Computed values

2H-tungsten disulfide (P6_3/mmc), Cr_{i} center by DD-RSH-CAM => shortest Cr–S bond length, q = +2 2.44 angstrom, shortest Cr–S bond length, q = +1 2.48 angstrom, shortest Cr–S bond length, q = 0 2.48 angstrom
CdI2-type hafnium disulfide, Cr_{Hf} center by r2SCAN+rVV10 => shortest Cr–S bond length, q = -1 2.46 angstrom, displacement of Cr from the lattice site in charge state -1 0.00 angstrom